At the PBEsol level, K3AlF6 in R-3 shows a formation energy of -3.2 eV per atom. Experiment gives K3AlF6 (I41/a) a formation enthalpy of -3358.1 kJ/mol, or -3.4804 eV/atom.
At the HSE06 level, BaEuIrZn$_6$ in P3m1, no. 156 shows a formation energy of -0.2 eV per atom.
At the HSE06 level, MgCd$_2$Zn$_3$S$_6$ in P3m1, no. 156 (P3m1 order with 21% unlike pairs) shows a formation energy of -1.0 eV per atom.
At the PET-MAD-S 1.6 (machine-learned potential) level, ordered CaMg$_{0.5}$Zn$_{1.5}$Ag$_2$ in P$\bar{4}$m2, no. 115 shows a formation energy of -0.2 eV per atom.
At the PBEsol level, RuNiAg5Al in Pmm2 shows a formation energy of 0.2 eV per atom.
According to PBEsol, SrCu$_7$O$_{12}$ in Im$\bar{3}$, no. 204 has a formation energy of -0.8 eV per atom.
At the PBEsol level, K2AgAuSe2 in P-6m2 shows a formation energy of -0.7 eV per atom.
According to PBEsol, SrScAgTe$_3$ in C2/m, no. 12 has a formation energy of -1.1 eV per atom.
At the PET-OMat-S (machine-learned potential) level, InB$_3$N$_2$As$_2$ in Pmm2, no. 25 (remark: doubtful: it includes the strain energy of another functional's geometry) shows a formation energy of 0.4 eV per atom.
At the AM05 level, CePd2In in #225 shows a formation energy of -0.6 eV per atom.
At the MACE-MPA-0+D3(BJ) (machine-learned potential) level, Ba$_2$LaBiO$_6$ in R$\bar{3}$, no. 148 shows a formation energy of -2.6 eV per atom.
At the SCAN level, ordered AlP$_{0.4}$Sb$_{0.6}$ in Imm2, no. 44 (remark: doubtful: it includes the strain energy of another functional's geometry) shows a formation energy of -0.4 eV per atom.
At the PET-OMat-S (machine-learned potential) level, NbSnPtS$_6$ in R3, no. 146 (remark: doubtful: it includes the strain energy of another functional's geometry) shows a formation energy of -0.5 eV per atom.
According to MACE-MPA-0 (machine-learned potential), Pd$_6$CoNi$_2$Sn$_3$ in C2/m, no. 12 has a formation energy of -0.3 eV per atom.
At the rev-vdW-DF2 level, Al$_3$In$_4$N$_4$P$_3$ in Imm2, no. 44 shows a formation energy of -0.3 eV per atom.
According to BEEF-vdW, In$_2$B$_2$As$_3$Sb in Fmm2, no. 42 (remark: doubtful: it includes the strain energy of another functional's geometry) has a formation energy of 0.3 eV per atom.
At the BLYP level, BaCaBiF in P4/nmm (remark: doubtful: it includes the strain energy of another functional's geometry) shows a formation energy of -2.1 eV per atom.
According to PBEsol, ScZnIn$_2$ in P4/mmm, no. 123 has a formation energy of -0.4 eV per atom.
At the PET-OMAD-S (machine-learned potential) level, Cs$_2$TlScCl$_6$ in P4/mmm, no. 123 shows a formation energy of -1.8 eV per atom.
According to MACE-MPA-0 (machine-learned potential), PtNi$_3$Ge$_4$ in Pm, no. 6 has a formation energy of -0.3 eV per atom.
According to PBEsol, WRh$_2$Al in P4/mmm, no. 123 has a formation energy of -0.6 eV per atom.
At the PBEsol level, CaBiS$_2$Br in C2/m, no. 12 shows a formation energy of -1.3 eV per atom.
According to TPSS, SrCaZrVO6 in F-43m (remark: doubtful: it includes the strain energy of another functional's geometry) has a formation energy of -3.0 eV per atom.
At the r2SCAN+D3(BJ) level, C6H14AgN4O12 in P-1 shows a formation energy of -0.8 eV per atom.
At the LDA level, C$_{14}$H$_{10}$N$_4$ in P$\bar{1}$, no. 2 (remark: doubtful: it includes the strain energy of another functional's geometry) shows a formation energy of 0.1 eV per atom.
At the PET-OMAD-S (machine-learned potential) level, ordered InAs$_{0.2}$Sb$_{0.8}$ in Cmmm, no. 65 shows a formation energy of 0.1 eV per atom.
At the PET-OMat-S (machine-learned potential) level, ZrPdHg$_2$ in P4/mmm, no. 123 shows a formation energy of -0.1 eV per atom.
At the AM05 level, AgLiMnAsTe$_4$ in I$\bar{4}$, no. 82 (remark: doubtful: it includes the strain energy of another functional's geometry) shows a formation energy of -0.1 eV per atom.
At the r2SCAN level, ordered ZnGeSb$_{1.5}$P$_{0.5}$ in C2, no. 5 shows a formation energy of -0.1 eV per atom.
According to r2SCAN+D3(BJ), CuZnO$_2$ in P3m1, no. 156 (remark: doubtful: it includes the strain energy of another functional's geometry) has a formation energy of -1.0 eV per atom.
At the PBEsol level, LaRuSi2 in Cmcm shows a formation energy of -0.7 eV per atom.
At the PET-MAD-S 1.6 (machine-learned potential) level, In$_4$BiTe$_3$ in I4/mmm, no. 139 shows a formation energy of -0.3 eV per atom.